crystal & symmetry & system & theory & volume [Å³/atom] \\
\hline
MgRh₂Si & Fm-3m & - & PBEsol & 13.1 \\
AuInS₂ & R-3m & +1% uniaxial strain parallel to [0001] & r2SCAN & 23.9 \\
ZrNbGa & I4/mmm & - & HSE06 & 18.8 \\
GaIn₄As₃P₂ & R3m & pressure: 3 GPa & r2SCAN & 25.2 \\